| formula | space group | functional | remark | result |
|---|---|---|---|---|
| MgCN2 | R-3m | r2SCAN meta-GGA | - | V/N 10.8 Å3/atom |
| HfTiNbN₃ | I4mm | DFT (PBE) | - | D(E) averaged from about 0.2 eV below to about 0.2 eV above EF 0.328 states/eV per atom |
| In₂NP | P-4m2 | DFT-LDA | - | formation enthalpy -0.05 eV per atom |
| half-Heusler LiMgP | F-43m | PET-OMAD-S (machine-learned potential) | without LO-TO splitting | highest optical phonon frequency at Γ 342 cm^-1 |